Calculated properties

## Sc2C(01-11)/AgInTe2(001) Schottky contact
r2SCAN+rVV10 with HSE06 band edges results
remark: this method failed a lab check: a barrier's change between two metals on one substrate
Schottky barrier to the conduction band: -0.04 eV
Schottky barrier to the valence band: 0.84 eV

## La2Hf2O7(110)/AlSb(110) junction
r2SCAN+rVV10 with HSE06 band edges results
VBO (film − the substrate): -2.97 eV
CBO (film − the substrate): 1.38 eV

## SiGe(110) with a GaAs(110) overlayer, fit 2
r2SCAN+rVV10 results
ideal work of separation: 1.63 J/m^2
shortest interfacial contact distance: 2.40 angstrom
interface dipole: -0.28 eV

## HoRh(110)/InVO4(001) Schottky contact
r2SCAN+rVV10 with HSE06 band edges results
remark: this method failed a lab check: a barrier's change between two metals on one substrate; 4f levels left out
Schottky barrier to the conduction band: 0.47 eV
Schottky barrier to the valence band: 4.18 eV

## monolayer SnS2 stacked on monolayer GeI2
r2SCAN+rVV10 results
interlayer binding energy: 11.08 meV/Å^2
vdW gap width: 3.568 angstrom
interface dipole: 0.071 eV

## ZnSiN2(010) with a Bi(01-12) overlayer
r2SCAN+rVV10 results
shortest interfacial contact distance: 2.38 angstrom
interface dipole: -0.82 eV

## Ni3B contact on Cd2SeTe(001)
r2SCAN with HSE06 band edges results
remark: this method failed its lab check
Schottky barrier to the conduction band: 0.38 eV
Schottky barrier to the valence band: 0.71 eV

## CdSnAs2(110)/CuInTe2(110) junction
r2SCAN+rVV10 with HSE06 band edges results
remark: not checked against measurements
VBO (film − the substrate): -0.08 eV
CBO (film − the substrate): -0.72 eV

## LaZn4 contact on AlN(10-10)
r2SCAN with HSE06 band edges results
remark: this method failed its lab check
Schottky barrier to the conduction band: 2.36 eV
Schottky barrier to the valence band: 3.25 eV

## crystalline W3ZrN4 electrode on amorphous ZrO2, with 7 O/nm² at the interface
r2SCAN results
remark: a learned potential made the glass; this method failed its lab check
Φm,eff: 4.773 eV

## Ta5Si3 contact on AlGaN2(000-1)
r2SCAN with HSE06 band edges results
remark: this method failed its lab check
Schottky barrier to the conduction band: 1.57 eV
Schottky barrier to the valence band: 2.61 eV

## monolayer WTe2 stacked on monolayer W0.75Mo0.25Te2
r2SCAN+rVV10 results
interlayer binding energy: 17.22 meV/Å^2
vdW gap width: 3.913 angstrom
interface dipole: -0.032 eV

## Cd0.3125Hg0.6875S/Zn0.5Hg0.5Se heterojunction, coherently strained to (001)-oriented InP
HSE06 with spin–orbit coupling results
CBO (second layer − the first layer): 0.318 eV
VBO (first layer − the second layer): -0.286 eV
calculated Eg(first layer): 0.813 eV
calculated Eg(second layer): 0.845 eV

## Cr(110) on TaN(11−20) (ε-TaN structure)
r2SCAN+rVV10 results
work of separation W_sep: 3.37 J/m^2
min(W_sep, 2γ_metal): 3.37 J/m^2
equilibrium contact angle: 86 deg
interfacial spacing d: 1.69 angstrom

## IrGe(011) with a K(110) overlayer
r2SCAN+rVV10 results
work of separation W_sep: 1.27 J/m^2
shortest interfacial contact distance: 3.18 angstrom
Φ(film) − Φ(substrate): -2.39 eV

## TaSi2(10-10) with a Ti3B4(001) overlayer
r2SCAN+rVV10 results
work of separation W_sep: 3.69 J/m^2
shortest interfacial contact distance: 2.12 angstrom
Φ(film) − Φ(substrate): -0.82 eV

## monolayer SnSe2 stacked on monolayer HfSe3
r2SCAN+rVV10 with HSE06 band edges results
CBO (top layer − the bottom layer): -0.361 eV

## GaN/Ga0.8125Al0.1875N heterojunction, coherently strained to (10−10)-oriented GaN
HSE06 with spin–orbit coupling results
remark: this method failed a lab check: barrier for holes
VBO (first layer − the second layer): 0.098 eV

## InSe(0001) (P-6m2) with a CaGeN2(110) overlayer
r2SCAN+rVV10 results
work of separation W_sep: 0.36 J/m^2
shortest interfacial contact distance: 3.06 angstrom
interface dipole: -0.27 eV

## RuO2 contact on 6H-SiC(000-1)
r2SCAN results
interfacial energy σ: -3.41 J/m^2

## Cu(001)/Mg-terminated MgB2(0001) interface
r2SCAN+rVV10 results
work of separation W_sep: 2.90 J/m^2
min(W_sep, 2γ_metal): 2.90 J/m^2
equilibrium contact angle: 64 deg
interfacial spacing d: 2.14 angstrom

## In(110)/AlF3(10-14) Schottky contact
r2SCAN+rVV10 with HSE06 band edges results
remark: this method failed a lab check: a barrier's change between two metals on one substrate
Schottky barrier to the conduction band: 1.36 eV
Schottky barrier to the valence band: 9.39 eV

## Ti(0001) on ZrO2(101) (tetragonal zirconia structure)
r2SCAN+rVV10 results
interfacial spacing d: 1.19 angstrom

## Ru(0001)/MoN(10−11) interface
r2SCAN+rVV10 results
work of separation W_sep: 3.98 J/m^2
min(W_sep, 2γ_metal): 3.98 J/m^2
equilibrium contact angle: 77 deg
interfacial spacing d: 1.73 angstrom

## Hf5Ga3 on CdZnTe2(001)
r2SCAN results
interfacial energy σ: 0.35 J/m^2

## InGaAs2(100) [zincblende (110)]/AlInAs2(100) [zincblende (110)] junction
r2SCAN+rVV10 results
remark: not checked against measurements
VBO (film − the substrate): 0.26 eV
CBO (film − the substrate): -0.64 eV

## Ni(001)/Nb2O5(100) interface
r2SCAN+rVV10 results
remark: this method failed a lab check: a work of adhesion's change between two substrates
work of separation W_sep: 1.47 J/m^2
min(W_sep, 2γ_metal): 1.47 J/m^2
equilibrium contact angle: 120 deg

## Ru3Sb electrode on amorphous ZrO2
r2SCAN results
remark: a learned potential made the glass; this method failed a lab check: effective work function on HfO₂
Φm,eff: 4.464 eV

## LaLuO3(001) with a TmAu(110) overlayer
r2SCAN+rVV10 results
shortest interfacial contact distance: 2.10 angstrom
interface dipole: 1.49 eV

## Hf(10-10)/ScAlN2(010) [wurtzite (10-10)] Schottky contact
r2SCAN+rVV10 with HSE06 band edges results
remark: this method failed a lab check: a barrier's change between two metals on one substrate
Schottky barrier to the conduction band: 1.65 eV
Schottky barrier to the valence band: 2.56 eV

## monolayer BiOI stacked on monolayer In2Se3-oct
r2SCAN+rVV10 with HSE06 band edges results
CBO (top layer − the bottom layer): 0.600 eV

## Fm-3m TiN(100) on P-3m1 TiSe2(0001)
r2SCAN+rVV10 results
work of separation W_sep: 1.24 J/m^2
shortest interfacial contact distance: 2.70 angstrom
Φ(film) − Φ(substrate): -2.65 eV